Relaxed structures from a DFT study of the reaction TiF2* → TiF* + F* on Al-terminated Al3Ti(110) precovered with 10.7 C per nm²

They can include metastable forms and reference structures, such as a clean host or a free molecule. Learned potentials proposed many of the starting structures, and made any amorphous part.

A slab (Al66C15Ti18), relaxed in rev-vdW-DF2 with the first 48 atoms held:
99
Lattice="10.842 0 0 -2.7105 12.9145 0 0 0 25" pbc="T T F"
Al 1.355 2.152 6
Al 4.066 2.152 6
Al 6.776 2.152 6
Al 9.487 2.152 6
Al -1.355 6.457 6
Al 1.355 6.457 6
Al 4.066 6.457 6
Al 6.776 6.457 6
Al -1.355 10.762 6
Al 1.355 10.762 6
Al 4.066 10.762 6
Al 6.776 10.762 6
Al 0 0 7.355
Ti 2.711 0 7.355
Al 5.421 0 7.355
Ti 8.132 0 7.355
Ti 0 4.305 7.355
Al 2.71 4.305 7.355
Ti 5.421 4.305 7.355
Al 8.132 4.305 7.355
Al 0 8.61 7.355
Ti 2.711 8.61 7.355
Al 5.421 8.61 7.355
Ti 8.131 8.61 7.355
Al 1.355 2.152 8.71
Al 4.066 2.152 8.71
Al 6.776 2.152 8.71
Al 9.487 2.152 8.71
Al -1.355 6.457 8.71
Al 1.355 6.457 8.71
Al 4.066 6.457 8.71
Al 6.776 6.457 8.71
Al -1.355 10.762 8.71
Al 1.355 10.762 8.71
Al 4.066 10.762 8.71
Al 6.776 10.762 8.71
Ti 0 0 10.066
Al 2.711 0 10.066
Ti 5.421 0 10.066
Al 8.132 0 10.066
Al 0 4.305 10.066
Ti 2.71 4.305 10.066
Al 5.421 4.305 10.066
Ti 8.132 4.305 10.066
Ti 0 8.61 10.066
Al 2.711 8.61 10.066
Ti 5.421 8.61 10.066
Al 8.131 8.61 10.066
Al 6.782 6.475 11.319
Al -1.471 10.65 11.282
Al 1.343 10.715 11.316
Al 4.062 10.793 11.328
Al 6.575 2.213 11.42
Al -1.302 6.504 11.351
Al 1.397 6.479 11.355
Al 4.012 6.513 11.422
Al 6.689 10.798 11.422
Al 3.952 2.108 11.519
Al 9.34 2.102 11.457
Al 1.266 2.261 11.63
C 9.52 4.344 11.579
Ti 5.307 4.489 12.672
Al 10.505 0.001 12.823
Al 7.922 4.469 12.806
Ti 3.048 8.804 12.828
Ti 5.003 12.905 12.81
Ti 8.408 8.451 12.89
Al 2.366 12.742 12.917
Al 5.74 7.981 13.128
Al 0.148 8.456 13.149
Ti -0.29 12.1 13.138
C -1.166 9.994 13.172
C 3.445 1.006 13.329
Ti -0.21 4.901 13.256
C 3.642 10.832 13.339
C 9.143 1.327 13.366
Al 2.582 4.306 13.446
C 6.734 6.018 13.434
C -1.064 6.829 13.358
C 4.004 7.055 13.475
C 1.079 3.034 13.62
Al 7.652 2.345 14.248
Al 5.479 10.597 14.172
C 6.283 0.938 14.34
Al 4.739 2.175 14.281
C 1.665 8.646 14.305
Al 1.833 1.392 14.381
Al 10.216 2.558 14.402
C 4.361 4.074 14.39
Al 2.197 6.794 14.388
C 6.87 9.213 14.425
Al 8.327 10.7 14.425
C -1.834 12.549 14.395
C 8.938 4.041 14.539
Al 1.815 10.572 14.467
Al 5.031 5.933 14.821
Al 8.548 6.011 14.774
Al 3.76 12.146 15.358
Al 6.875 7.633 15.695
